We ran r2SCAN+U on Gd3CuO6 (P-1) and found that its bulk modulus is 141 GPa. Measurements on CaTiO3 (Pnma) find a formation enthalpy of -1660.6 kJ/mol, or -3.4423 eV/atom (orthorhombic perovskite, 298 K). When perovskite CaTiO3 (#62) is calculated with HSE06 hybrid DFT, the formation energy is -3.27 eV/atom.